Calculations on the band of the O-H stretch of OH bonded to two Hf (one mode per cell) at the reacting site after the step O-H* + MoO2Cl2 → O-MoO2Cl* + HCl on hydroxylated monoclinic HfO2(001), with 7.6 bridging OH per nm² (1.1 nm² cell) with DFT (PBEsol) (remark: such values missed their lab check in r2SCAN+rVV10; the product may have lower forms) yield a harmonic vibrational frequency of 3733 cm^-1.
With r2SCAN+rVV10, we obtain for the band of the symmetric Si-C stretch of CH3 bonded to Si (mixed with the symmetric Si-O stretch of O bonded to two Si; one mode per cell) at the reacting site before the step O-SiMe3* + SiCl4 → O-SiCl3* + SiMe3Cl (earlier: SiMe3(NMe2) binds at O-H and loses NMe2 as HNMe2) on α-cristobalite SiO2(101) with 4.9 single silanols per nm² (1.6 nm² cell) (remark: such values missed their lab check in r2SCAN+rVV10; less sure, as it couples to atoms that were held) a harmonic vibrational frequency of 600 cm^-1 and a harmonic wavenumber after deuteration (H → D) of 545 cm^-1.